First-principles data

Crystal; Symmetry; System; Functional; Remark; Result
Ag2CdS2Te2Ti; Fmm2; -; r2SCAN; without LO-TO splitting; highest Γ-point phonon frequency 392 cm⁻¹
Mn (elemental manganese); R-3m; external pressure of 5 GPa; r2SCAN; -; volume strain ε_V -1.550 %
H6IrKPb; F-43m; -; LDA; -; formation energy from the elements -0.28 eV atom⁻¹
GaMgRu; Pmmm; (100) in-plane biaxial strain of +2.4%; HSE06; -; lowest zone-centre optic mode frequency (negative when imaginary) 144.1 cm⁻¹
Ag2Al3PdZr3; P-62m; lattice parameters set to Zr3Rh2PdAl3 values; OFR2; -; near-Fermi-level density of states (DOS, window half-width ≈ 0.2 eV) 0.473 states/eV per atom
CaO2Sr; Pnma; -; SevenNet-0 (machine-learned potential); -; bulk modulus B 80 GPa
AlBCr2; P6_3/mmc; uniaxial [11-20] strain of +0.8%; r2SCAN; -; "length of lattice vector c 12.57 angstrom; crystallographic density D_x 5.217 g/cm3; mean nearest-neighbour (NN) spacing 2.155 angstrom; minimum first-shell coordination distance d_min of Cr 2.001 angstrom; maximum first-shell bond length around chromium 2.007 angstrom; strain averaged over the two transverse directions -0.206 %"
PdPtS8Sn2; P-1; (100) in-plane biaxial strain of +1.2%; TASK; -; calculated minimum direct band gap 1.263 eV
pyrite-type tin(IV) oxide; Pa-3; applied [110]–[001] shear of +0.75%; rigid-ion Morse (force field); -; lowest zone-centre optic mode frequency (negative when imaginary) 127.6 cm⁻¹
PtIrCu2; Fm-3m; on the lattice of PtAgCu2; PBEsol; -; "near-Fermi-level density of states (DOS, window half-width ≈ 0.2 eV) 1.638 states/eV per atom; Fermi-surface average of v_F 2.411 10⁵ m/s; spin polarization P close to the Fermi level -20.12 %; maximum local spin moment 0.408 Bohr magnetons"
HMgPRa; P3m1; (0001) in-plane biaxial strain of +0.5%; PET-MAD-S 1.6+D3(BJ) (machine-learned potential); -; "strain energy 0.277 meV atom⁻¹; mean in-plane stress σ_∥ (positive = tensile) 0.372 GPa"
ScZr2; I4/mmm; -; r2SCAN; doubtful; "300 K lattice-scattering resistivity in the basal plane 120.3 μΩ cm; c-axis electron-phonon resistivity at 300 K 141.7 μΩ cm; electron-phonon interaction constant lambda 2.013; electron mean free path at 300 K 1.042 nm"
Nb2MoCo; P4/mmm; +3.6% uniaxial strain along [001]; LDA; -; "near-Fermi-level density of states (DOS, window half-width ≈ 0.2 eV) 1.044 states/eV per atom; Fermi-surface average of v_F 2.870 10⁵ m/s; maximum local spin moment 0.000 Bohr magnetons"
H2SSr2; I4/mmm; -; N12; without LO-TO splitting; highest Γ-point phonon frequency 1003 cm⁻¹
CaFe2Si2; I4/mmm; -; HSE06; doubtful; lowest zone-centre optic mode frequency (negative when imaginary) 140.7 cm⁻¹
Ga2Se2Te; I41md; -; r2SCAN; -; calculated band gap E_g 2.12 eV
BaInIrZn; R3m; -; r2SCAN+rVV10; -; calculated band gap E_g 0.00 eV
FeNb2; I4/mcm; -; r2SCAN; -; near-Fermi-level density of states (DOS, window half-width ≈ 0.2 eV) 0.958 states/eV per atom
Bi2BrIS2; Pmm2; -; HSE06+D3; -; "a-axis length 4.170 angstrom; lattice constant b 5.508 angstrom; length of lattice vector c 8.890 angstrom; crystallographic density D_x 5.602 g/cm3; mean nearest-neighbour (NN) spacing 2.859 angstrom; mean separation ⟨d⟩ between iodine and its 2 closest neighbors 3.073 angstrom"
BrHSTl2; P4mm; lattice parameters set to Tl2HSI values; LDA; -; lowest zone-centre optic mode frequency (negative when imaginary) -179.4 cm⁻¹
Mo3N4Nb3; P4mm; -; HSE06; -; near-Fermi-level density of states (DOS, window half-width ≈ 0.2 eV) 0.243 states/eV per atom
C3Ta2V; P4/nmm; -; PET-OMat-S (machine-learned potential); -; "G_H 179.0 GPa; polycrystalline Young's modulus (Hill) 449.2 GPa; C11 543.8 GPa; C12 232.5 GPa; C13 149.3 GPa; C33 598.9 GPa"
Al4As3Bi2In; Imm2; -; LDA; doubtful: the result may owe much to the strain of another method's geometry; calculated band gap E_g 0.00 eV
B2InMo4P; P-6m2; -; MACE-MPA-0 (machine-learned potential); -; "G_H 88.50 GPa; polycrystalline Young's modulus (Hill) 226.2 GPa; C11 295.1 GPa; C12 102.0 GPa; C13 115.1 GPa; C33 274.3 GPa"